At the HSE06 level, Na3VS2Se2 (Cmm2) (remark: doubtful: it includes the strain energy of another functional's geometry) shows a ΔHf of -1.1 eV atom⁻¹.
According to WC, BaIr2Pd (R3m) (remark: doubtful: it includes the strain energy of another functional's geometry) has a ΔHf of -0.1 eV atom⁻¹.
At the PBEsol level, Sc4O (Pm-3m) shows a ΔHf of -1.2 eV atom⁻¹.
At the PBEsol level, ZnAlAsS (R3m) shows a ΔHf of -0.6 eV atom⁻¹.
According to SG4, InSc2Al2N5 (Imm2) (remark: doubtful: it includes the strain energy of another functional's geometry) has a ΔHf of -1.1 eV atom⁻¹.
According to PBEsol, Ba3CaRu2O9 (P-3m1) has a ΔHf of -2.2 eV atom⁻¹.
At the r2SCAN+D3(BJ) level, Ba2OsO6 (P-3m1) shows a ΔHf of -2.2 eV atom⁻¹.
At the PBEsol+D3(BJ) level, Zn5Se2Te3 (I-4m2) shows a ΔHf of -0.4 eV atom⁻¹.
At the mBEEF level, Ba4SeTe3 (Cmmm) shows a ΔHf of -2.1 eV atom⁻¹.
According to SevenNet-l3i5 (machine-learned potential), Nb2Si (I4/mcm) has a ΔHf of -0.6 eV atom⁻¹.
According to r²SCAN, TiMo2N (P4/nmm) has a ΔHf of -0.9 eV atom⁻¹.
At the MS2 level, KLiMgSe2 (I-4m2) (remark: doubtful: it includes the strain energy of another functional's geometry) shows a ΔHf of -1.4 eV atom⁻¹.
At the HSE06 level, Na3Ag3SbAs (R3m) shows a ΔHf of -0.3 eV atom⁻¹.
At the optB86b-vdW level, PtGaSi (P4/nmm) shows a ΔHf of -0.5 eV atom⁻¹.
According to PBEsol, BePb2SSe2 (P-3m1) has a ΔHf of -0.4 eV atom⁻¹.
According to PBEsol, InGa3P3Sb (Pm) has a ΔHf of -0.2 eV atom⁻¹.